First-principles data

* gas-phase dissociative ionization e⁻ + TiCl3(dmp) → TiCl2(dmp)⁺ + Cl + 2 e⁻, dmp: 3-dimethylaminopropyl: PBE0-D3(BJ)//ωB97X-D3(BJ) (remark: not checked against measurements) thermochemical reaction threshold ΔE(0 K) 10.06 eV